With DFT (PBEsol), we obtain for zirconium diffusion in the Mo lattice (remark: the same calculation in r2SCAN missed its lab check) an energy of substitutional Zr above the most favourable Zr configuration there of 0.00 eV and an energy of the Zr–vacancy complex on Mo sites above the most stable Zr configuration there of 2.82 eV. With DFT (PBEsol), we obtain for Zr diffusion along the coincidence interface of Cu(111) with Ru(0001) (matched at 13:12 surface cells, rotated by 16.1°, Ru strained by -2.7% and -2.7%) (remark: the same calculation in r2SCAN missed its lab check; an idealized interface) an energy of substitutional Zr above the most favourable Zr configuration there of 0.00 eV and an energy of the Zr–vacancy complex on Cu sites above the most stable Zr configuration there of 0.63 eV.